Computed values

When C2 Sc3 Sn2 Zr1 (#156) is calculated with DFT-r2SCAN, the reflectance (450 nm) is 45 %, the reflectance (550 nm) is 53 %, the reflectance (633 nm) is 54 % and the reflectance (650 nm) is 54 %.
When Sr3AgGa (Cmcm) is calculated with r²SCAN+rVV10, the reflectance (450 nm) is 48 %, the reflectance (550 nm) is 55 %, the reflectance (633 nm) is 61 % and the reflectance (650 nm) is 61 %.
When Al1 Ca3 Mg2 (#65) is calculated with DFT-r2SCAN, the reflectance (450 nm) is 58 %, the reflectance (550 nm) is 59 %, the reflectance (633 nm) is 58 % and the reflectance (650 nm) is 58 %.
When Ag1 Ba1 N1 (#12) is calculated with r²SCAN+rVV10, the reflectance (450 nm) is 43 %, the reflectance (550 nm) is 47 %, the reflectance (633 nm) is 41 % and the reflectance (650 nm) is 40 %.